Calculated properties

| formula | space group | theory | magnetization M [Bohr magnetons per atom] |
|---|---|---|---|
| HfMnRuRh | F-43m | r²SCAN | 1.1 |